Crystal; Space group; System; Theory; Remark; Result
SrPdCu4 intermetallic; P-6m2; -; r2SCAN; -; "lattice parameter a 5.226 Å; cell length c 4.108 Å; crystal density 7.660 g cm⁻³; mean nearest-neighbour (NN) spacing 2.614 Å"
Pb3Sn3S4Se2; P3m1; -; r2SCAN; -; "lattice parameter a 4.208 Å; cell length c 20.86 Å; crystal density 6.561 g cm⁻³; mean nearest-neighbour (NN) spacing 2.897 Å; shortest center-to-vertex distance in the Pb coordination polyhedron 2.894 Å; maximum distance from Pb to its first-shell neighbors 3.104 Å"
ZrAgAl intermetallic; P-6m2; -; r2SCAN; -; "lattice parameter a 4.502 Å; cell length c 3.186 Å; crystal density 6.713 g cm⁻³; mean nearest-neighbour (NN) spacing 2.749 Å; shortest center-to-vertex distance in the Ag coordination polyhedron 2.599 Å; maximum distance from Ag to its first-shell neighbors 2.599 Å"
InFeB2O6; R-3; -1% uniaxial strain along [11-20]; HSE06; not the ground state; "lattice parameter a 4.727 Å; cell length c 15.10 Å; crystal density 4.947 g cm⁻³; mean nearest-neighbour (NN) spacing 1.516 Å; shortest center-to-vertex distance in the B coordination polyhedron 1.371 Å; maximum distance from B to its first-shell neighbors 1.373 Å"
Ca3Cd2Al intermetallic; P4/mmm; -; r2SCAN; -; "lattice parameter a 3.784 Å; cell length c 11.35 Å; crystal density 3.803 g cm⁻³; mean nearest-neighbour (NN) spacing 3.266 Å; average distance between Cd and its 14 nearest neighbours 3.507 Å"
TlGaSSe; P63mc; +2.4% biaxial strain in the (0001) plane; rVV10; -; "lattice parameter a 4.017 Å; cell length c 15.96 Å; crystal density 5.737 g cm⁻³; mean nearest-neighbour (NN) spacing 2.600 Å; shortest center-to-vertex distance in the Tl coordination polyhedron 2.694 Å; maximum distance from Tl to its first-shell neighbors 2.738 Å"
ZrBiSe; C2/m; -; r2SCAN; -; "lattice parameter a 7.028 Å; unit-cell parameter b 13.26 Å; cell length c 3.862 Å; crystal density 8.368 g cm⁻³; mean nearest-neighbour (NN) spacing 2.777 Å; average distance between Bi and its 6 nearest neighbours 3.049 Å"
zinc niobium fluoride ZnNbF6; P312; -; r2SCAN; -; "lattice parameter a 4.958 Å; cell length c 4.796 Å; crystal density 4.428 g cm⁻³; mean nearest-neighbour (NN) spacing 1.990 Å; shortest center-to-vertex distance in the Nb coordination polyhedron 1.985 Å; maximum distance from Nb to its first-shell neighbors 1.985 Å"
ordered ZnS0.25Se0.75; Cm; -; r2SCAN; -; "lattice parameter a 13.12 Å; unit-cell parameter b 3.957 Å; cell length c 6.854 Å; crystal density 5.027 g cm⁻³; mean nearest-neighbour (NN) spacing 2.393 Å; cell angle beta (conventional cell) 100.0 degrees"
Rh2In3 intermetallic; P-3m1; -0.8% uniaxial strain along [0001]; r2SCAN; -; "lattice parameter a 4.498 Å; cell length c 5.450 Å; crystal density 9.569 g cm⁻³; mean nearest-neighbour (NN) spacing 2.712 Å; shortest center-to-vertex distance in the In coordination polyhedron 2.710 Å; maximum distance from In to its first-shell neighbors 3.231 Å"
indium aluminum sulfide InAlS3; R3c; -; r2SCAN; -; "lattice parameter a 6.324 Å; cell length c 16.91 Å; crystal density 4.047 g cm⁻³; mean nearest-neighbour (NN) spacing 2.426 Å; shortest center-to-vertex distance in the Al coordination polyhedron 2.398 Å; maximum distance from Al to its first-shell neighbors 2.504 Å"
In4Al2NP5; Pm; -; r2SCAN; -; "lattice parameter a 6.863 Å; unit-cell parameter b 3.966 Å; cell length c 9.723 Å; crystal density 4.280 g cm⁻³; mean nearest-neighbour (NN) spacing 2.340 Å; cell angle beta (conventional cell) 90.30 degrees"
Mg2GaPN4; Pmn2_1; -; r2SCAN; -; "lattice parameter a 6.144 Å; unit-cell parameter b 5.633 Å; cell length c 5.075 Å; crystal density 3.882 g cm⁻³; mean nearest-neighbour (NN) spacing 1.780 Å; average distance between P and its 4 nearest neighbours 1.662 Å"
Hf2ZrSe4Te2; P3m1; -; r2SCAN+rVV10; -; "lattice parameter a 3.826 Å; cell length c 19.29 Å; crystal density 6.923 g cm⁻³; mean nearest-neighbour (NN) spacing 2.723 Å; shortest center-to-vertex distance in the Te coordination polyhedron 2.880 Å; maximum distance from Te to its first-shell neighbors 2.904 Å"
scandium indium aluminum nitride ScInAlN3; P3m1; +2% biaxial strain in the (0001) plane; r2SCAN; -; "lattice parameter a 3.192 Å; cell length c 7.582 Å; crystal density 5.679 g cm⁻³; mean nearest-neighbour (NN) spacing 2.203 Å; shortest center-to-vertex distance in the In coordination polyhedron 2.295 Å; maximum distance from In to its first-shell neighbors 2.333 Å"
SrMgAg2In2; P-3m1; -; r2SCAN; -; "lattice parameter a 4.758 Å; cell length c 7.614 Å; crystal density 6.200 g cm⁻³; mean nearest-neighbour (NN) spacing 2.936 Å"